DFT results

Q: What does HSE06+D3(BJ) give for Sb4O4SeS (Pm)?
A: The formation enthalpy is -0.83 eV per atom.

Task: estimate the GLLB-SC result for Pb2CdS2Se (P1).
Answer: computed Eg 1.50 eV

Q: What does r2SCAN meta-GGA give for Cs2MoF5 (P4/mmm) (remark: not the ground state)?
A: The lowest ω_opt(Γ) (< 0 if imaginary) is 46.51 1/cm.

Q: What does HSE12+SOC give for CaRuAl2 (P4/mmm) (remark: without LO-TO splitting)?
A: The ω_max(Γ) is 408 1/cm.